We ran PBE+D3(BJ) on monoclinic BiSbTe₃ (Cm, #8) (remark: doubtful: the gap is so narrow that the bands may be crossed or inverted) and found that its calculated band gap is 0.1 eV. When monoclinic PtNi₃SiGe₃ (Pm, #6) (-1.2% biaxial strain in the (001) plane) is calculated with PBEsol, the near-Fermi-level density of states (DOS, window half-width ≈ 0.2 eV) is 0.348 states/eV per atom, the strain energy is 3.174 meV atom⁻¹ and the average in-plane normal stress (+ tensile, − compressive) is -2.972 GPa. We ran BLYP on cubic Al₂Ru (Fm-3m, #225) (on the lattice of Al2Cu) and found that its wavenumber of the lowest-lying optical phonon at the Brillouin zone centre (negative if imaginary) is 242.3 cm⁻¹. We ran PET-OMat-S (machine-learned potential) on orthorhombic BaIn₂Al₂ (Imm2, #44) (+2.4% biaxial strain in the (001) plane) and found that its V/N is 28 Å^3/atom. When SrHfO3 (P4mm) is calculated with PBE, the mean high-frequency relative permittivity is 4.296, the orientationally averaged refractive index in the long-wavelength limit is 2.073 and the birefringence Δn (ne − no) is -0.002. We ran PBE+U on monoclinic Ca₂MnCr₃O₉ (P2₁/m, #11) and found that its V/N is 11 Å^3/atom. When trigonal Sn₂GeSeTe₂ (P-3m1, #164) (+1.2% shear strain between [0001] and [1-100]) is calculated with PET-OMat-S (machine-learned potential), the strain energy is 0.566 meV atom⁻¹ and the tangential stress is 0.507 GPa. When monoclinic K₄CuAgP₂ (C2/m, #12) (+1.5% biaxial strain in the (100) plane) is calculated with PBEsol, the conduction-band effective mass is 0.40 mₑ.